{"compound": "RbHgBi", "space_group": "P63/mmc, No. 194", "method": "r²SCAN+rVV10", "density [g/cm³]": 7.14, "energy above competing phases [meV/atom]": -23, "cohesive energy [eV/atom]": 1.75, "states at Fermi level [per eV per atom]": 0.06}
{"compound": "ZrTi2Al", "space_group": "Amm2, No. 38", "method": "r²SCAN", "density [g/cm³]": 4.88, "energy above competing phases [meV/atom]": 49, "cohesive energy [eV/atom]": 4.91, "states at Fermi level [per eV per atom]": 0.55}